C6Cl4Se6Ru2 [C2/m], at 2 GPa | HSE06 hybrid DFT | calculated band gap: 2.11 eV
HfPtS4 [P-3m1] | rev-vdW-DF2 | energy of formation: -1.10 eV per atom